Computed values

| Compound | Symmetry | Case | Functional | Remark | Result |
|---|---|---|---|---|---|
| La3YO6 | Cm | - | DFT (PBEsol) | - | lattice parameter a 13.62 angstrom; cell length b 3.858 angstrom; unit-cell edge length c 6.640 angstrom; conventional unit-cell parameter β 118.9 degrees |
| cubic Ge1 Pb1 | F-43m | neutral germanium vacancy, 32-atom host supercell, Ge-rich regime | DFT (r2SCAN) | doubtful: it includes the strain energy of another functional's geometry | formation enthalpy 1.02 eV |
| rutile GeO2 | - | neutral germanium vacancy, 24-atom host supercell, O-rich regime | MACE-MPA-0+D3(BJ) (machine-learned potential) | - | formation enthalpy 5.48 eV |
| alpha-ZrSi | - | - | LAK | - | D(E) averaged from about 0.4 eV below to about 0.4 eV above EF 0.279 states/eV per atom |
| cuprostibite (Cu2Sb) | - | substitutional lead impurity at the antimony site, 12.5% Pb doping | optB86b-vdW | - | D(E) averaged from about 0.4 eV below to about 0.4 eV above EF 0.301 states/eV per atom |
| monoclinic B2 Fe1 Ni1 | P2_1/m | (0 1 0) slab, thickness t = 9.0 Å | DFT (PBE) | doubtful: it includes the strain energy of another functional's geometry | specific surface energy 2.92 J/m^2 |
| tetragonal As2 Ba1 Cu1 Ru1 | I-4m2 | (1 0 0) slab, thickness t = 4.1 Å | DFT (PBE) | - | electron work function 4.19 eV |
| Pb2SnS2Se | P3m1 | (11-20) surface, 8.5 Å film | DFT (PBE) | - | E_vac − E_VBM 4.42 eV |